First-principles data

* Sc<sub>2</sub>ZrGa<sub>9</sub> in P4/mmm, Zr<sub>Sc</sub><sup>0</sup>, vs. pure elements, 24 atoms/cell: r²SCAN defect formation enthalpy ΔH<sub>f</sub> 0.12 eV
* Ru<sub>2</sub>AgNi<sub>3</sub> in Pm: HSEsol magnetic moment per atom 1.09 μ_B/atom
* Ba<sub>2</sub>In<sub>3</sub>Bi<sub>2</sub> in C2/m, (100) facet, 17.3 Å thick: GGA-PBEsol work function Φ 3.43 eV
* RuRh2Pt in I4/mmm, (100) surface, 9.5 Å film: HSE calculated VBM–CBM gap 0.00 eV
* Ba<sub>2</sub>ZnGa<sub>4</sub>Si<sub>3</sub> in P-4m2, Va<sub>Si</sub><sup>0</sup> (4-fold site), vs. pure elements, 30 atoms/cell: LDA (remark: doubtful: it includes the strain energy of another functional's geometry) defect formation enthalpy ΔH<sub>f</sub> 0.18 eV
* Y<sub>4</sub>PtZn<sub>2</sub>Al in R-3m: HSE DOS near E<sub>F</sub> (about ±0.4 eV) 0.433 states/eV per atom
* Pt<sub>5</sub>Al in C2/m: PET-OMAD-S (machine-learned potential) mean atomic volume 14.8 Å3/atom
* BaAgF<sub>6</sub> in R-3m, (11-20) facet, 7.5 Å thick: GGA-PBEsol DOS near E<sub>F</sub> (about ±0.2 eV) 0.347 states/eV per atom
* RbBr<sub>4</sub> in P1, I<sub>Br</sub> (site 1 of 8), 1 out of 24: LDA energy of substitution 0.20 eV
* NiAg<sub>2</sub>Ir<sub>4</sub> in Cm: MACE-MPA-0 (machine-learned potential) K<sub>0</sub> 229 GPa
* IrRh<sub>2</sub>In<sub>3</sub> in Cmmm: PET-OMat-S (machine-learned potential) G<sub>H</sub> 50.39 GPa, E<sub>Hill</sub> 136.3 GPa, Poisson's ratio (Hill) 0.353, isotropic aggregate V<sub>P</sub> 4.289 km/s, transverse wave speed c<sub>T</sub> in a polycrystalline solid 2.045 km/s, Debye temperature from elastic constants 266.1 K
* PdNi<sub>3</sub>GeSi in P3m1: N12 DOS near E<sub>F</sub> (about ±0.4 eV) 0.496 states/eV per atom